Task: estimate the PBEsol ΔSCF on r2SCAN+rVV10 geometries result for a surface W atom (bonded to 10 W, and to C of the adsorbate; level with the adsorbate-free surface's top heavy atom; one of 3 alike) beside intact adsorbed CO on clean W(110) surface (areal coverage of 0.88 per square nanometer) (remark: its lab check passed, but had no case like this).
Answer: tungsten 4f7/2 electron binding energy below the Fermi level after calibration against a single experimental peak 31.26 eV and W 4f7/2 binding energy shift relative to the substrate peak -0.13 eV